{"compound": "PbF2", "space_group": "Fm-3m", "system": "(111) surface, 6.8 Å film", "method": "HSE06@PBE", "calculated Eg^dir [eV]": 6.015, "observed": "bulk PbF2 (cubic, Fm-3m): band gap = 5.0 eV"}